DFT results

- amorphous SiO$_2$ with 1.4 free OH groups per nm², one impact of a neutral 5 eV F atom, incident along the normal, aimed at a point 0.1 Å from the highest Si atom, on a line that passes 1.28 Å from O at the top and 1.96 Å from H 0.1 Å above the top, slab at 0 K: r²SCAN molecular dynamics (remark: not checked against measurements; the total energy wasn't well conserved; one trajectory, not a mean; a learned potential made the glass) kinetic energy of the OH ejected from the front 0.31 eV, rotational and vibrational kinetic energy of the OH ejected from the front (as it comes clear) 0.01 eV